Simulation summary

We ran DFT-PBEsol on YPt2Ge (space group Pnma, #62) (remark: without LO-TO splitting) and found that its top optical phonon is 250 cm-1. When a Co dopant on a Mn site (CoMn) (next to 2 Fe and 6 Mn) in Mn3Fe4 (space group Fmm2, #42) (16.7% Co-doped) is calculated with DFT-r2SCAN (remark: doubtful), the density of states within about 0.4 eV of the Fermi level is 0.731 states/eV per atom, the spin polarisation near the Fermi level is 10.83 %, the net spin moment of the cell is 26 μB and the largest spin moment on one atom is 2.960 μB. We ran DFT-HSE06 on a (11-20)-oriented TiSe surface (space group P-6m2, #187) (film thickness 6.7 Å) and found that its electron affinity is 3.74 eV. We ran DFT-r2SCAN on Na2LaSbS4 (space group P2/m, #10) (remark: doubtful) and found that its mean electron mass is 0.40 m_e. We ran LDA+U on a Zn dopant on a Fe site (ZnFe) (site 2 of 2) in HFeO2 (space group P1, #1) (site fraction 1/16) and found that its net spin moment of the cell is 3.997 μB and its largest spin moment on one atom is 4.298 μB. When a (001)-oriented Ti4Mo surface (space group P21/m, #11) (film thickness 8.0 Å) is calculated with DFT-HSE06, the computed band gap is 0.00 eV. We ran DFT-r2SCAN on a neutral H interstitial in Y8P3S4 (space group C2/m) (30-atom cell, from the pure elements) and found that its defect formation energy is -0.45 eV. When a (001)-oriented Mo2IrNiGe2 surface (space group P-4m2, #115) (film thickness 12.6 Å) is calculated with DFT-PBEsol, the surface energy is 1.69 J/m2. When La3Zn8GaIn3 (space group P1, #1) (closely spaced impurity pair) is calculated with DFT-r2SCAN, the shortest distance between the two Ga atoms is 2.641 Å. We ran HSE06+D3(BJ) on a neutral S vacancy (Vac_S) (site 4 of 4) in W2MoVS8 (space group Imm2, #44) (24-atom supercell) and found that its net spin moment of the cell is 1.909 μB and its largest spin moment on one atom is 1.118 μB. When a (100)-oriented ScIrGa surface (space group Pnma, #62) (film thickness 9.5 Å) is calculated with DFT-PBEsol, the work function is 3.24 eV. We ran HSE03 on a (11-20)-oriented film of BeZnS2 (t_film ≈ 7 Å, surface ∥ parent {110}_cubic, outermost S → Se) and found that its electron affinity is 2.89 eV. When a Ga dopant on a B site (Ga_B) (site 1 of 3) in NbVMo2B4 (space group Amm2, #38) (site fraction 1/12) is calculated with HSE12s, the density of states within about 0.4 eV of the Fermi level is 0.341 states/eV per atom. We ran DFT (LDA) on a neutral interstitial Cu atom (Cu_i) in Si15C (space group Cmm2, #35) (silicon-rich, 32 atoms/cell) (remark: doubtful: it includes the strain energy of another functional's geometry) and found that its defect formation energy is 1.04 eV. We ran BEEF-vdW on FrNa2Cu3P2 (space group R-3m, #166) (remark: doubtful: it includes the strain energy of another functional's geometry) and found that its energy of formation is -0.32 eV/atom. We ran DFT-HSE06 on a Ni dopant on a Co site (NiCo) in LaCo (space group R-3m, #166) (site fraction 1/14) and found that its density of states within about 0.4 eV of the Fermi level is 0.742 states/eV per atom.